First-principles data

Crystal	Case	Functional	TS Ir···C distance (bond cleavage) [angstrom]	Rigid-slab imaginary frequency at the first-order saddle point, given as a positive number [cm⁻¹]	Total net Bader charge of the adsorbed species in the TS geometry [e]	ΔZPE‡ (forward) [eV]
reaction Ir(acac)(CO)* → Ir(acac)* + CO* on Ir(111)	acac: acetylacetonate	rev-vdW-DF2	2.63	77	0.04	-0.03